DFT results

Task: estimate the GGA-PBEsol result for Sc3TaN4 (P63/mmc).
Answer: line resistivity at 8 nm linewidth and 300 K (square cross-section) 78.2 μΩ·cm

Task: estimate the GGA-PBEsol result for Ti4Be5Si3 (P2/m).
Answer: line resistivity at 8 nm linewidth and 300 K (square cross-section) 31.0 μΩ·cm

Q: What does GGA-PBEsol give for Ti2NbB6 (P6/mmm)?
A: The line resistivity at 8 nm linewidth and 300 K (square cross-section) is 16.8 μΩ·cm.

Q: What does GGA-PBEsol give for Fe5Co5Al6Si4 (I-4)?
A: The line resistivity at 8 nm linewidth and 300 K (square cross-section) is 37.3 μΩ·cm.

Q: What does GGA-PBEsol give for Sr7LaO8 (Fm-3m)?
A: The line resistivity at 8 nm linewidth and 300 K (square cross-section) is 73.2 μΩ·cm.

Task: estimate the GGA-PBEsol result for Sc2Mg12N3 (R-3m).
Answer: line resistivity at 8 nm linewidth and 300 K (square cross-section) 14.1 μΩ·cm

Q: What does r²SCAN give for cubic zirconium monophosphide (spin-orbit: if heavy)?
A: The line resistivity at 8 nm linewidth and 300 K (square cross-section) is 33.2 μΩ·cm.

Q: What does GGA-PBEsol give for Re2OsB6 (P63/mmc)?
A: The line resistivity at 8 nm linewidth and 300 K (square cross-section) is 9.7 μΩ·cm.

Task: estimate the GGA-PBEsol result for ZrSiSe (P4/nmm).
Answer: line resistivity at 8 nm linewidth and 300 K (square cross-section) 67.2 μΩ·cm

Task: estimate the GGA-PBEsol result for In3GeO6 (Cmc21).
Answer: line resistivity at 8 nm linewidth and 300 K (square cross-section) 56.7 μΩ·cm

Q: What does GGA-PBEsol give for Ni2InP (Pmmn)?
A: The line resistivity at 8 nm linewidth and 300 K (square cross-section) is 24.2 μΩ·cm.

Q: What does GGA-PBEsol give for NaSc2Te4 (P2/m)?
A: The line resistivity at 8 nm linewidth and 300 K (square cross-section) is 58.7 μΩ·cm.

Task: estimate the GGA-PBEsol result for CaGaC3 (P6/mmm).
Answer: line resistivity at 8 nm linewidth and 300 K (square cross-section) 25.2 μΩ·cm

Q: What does GGA-PBEsol give for ScMg3B8 (P6/mmm)?
A: The line resistivity at 8 nm linewidth and 300 K (square cross-section) is 23.6 μΩ·cm.

Task: estimate the GGA-PBEsol result for Zr2Al5Si (P-4m2).
Answer: line resistivity at 8 nm linewidth and 300 K (square cross-section) 47.0 μΩ·cm

Q: What does GGA-PBEsol give for K8LiTe (P3m1)?
A: The line resistivity at 8 nm linewidth and 300 K (square cross-section) is 23.9 μΩ·cm.

Task: estimate the GGA-PBEsol result for HfNb6Mo5 (P3m1).
Answer: line resistivity at 8 nm linewidth and 300 K (square cross-section) 21.1 μΩ·cm

Task: estimate the GGA-PBEsol result for Ca2N (dicalcium nitride) (R-3m).
Answer: line resistivity at 8 nm linewidth and 300 K (square cross-section) 27.3 μΩ·cm

Q: What does GGA-PBEsol give for KNaTaWO6 (R3m)?
A: The line resistivity at 8 nm linewidth and 300 K (square cross-section) is 37.5 μΩ·cm.

Q: What does GGA-PBEsol give for ScZr3Ru4 (Im-3m)?
A: The line resistivity at 8 nm linewidth and 300 K (square cross-section) is 22.2 μΩ·cm.

Task: estimate the GGA-PBEsol result for Ni6Be5Zn3 (P4/mmm).
Answer: line resistivity at 8 nm linewidth and 300 K (square cross-section) 19.9 μΩ·cm

Q: What does GGA-PBEsol give for Ni2Be3Si (R-3m)?
A: The line resistivity at 8 nm linewidth and 300 K (square cross-section) is 19.6 μΩ·cm.

Q: What does GGA-PBEsol give for Mg3Pd6Sn (P4/mmm)?
A: The line resistivity at 8 nm linewidth and 300 K (square cross-section) is 39.2 μΩ·cm.

Q: What does GGA-PBEsol give for KZr5N6 (P-3m1)?
A: The line resistivity at 8 nm linewidth and 300 K (square cross-section) is 40.9 μΩ·cm.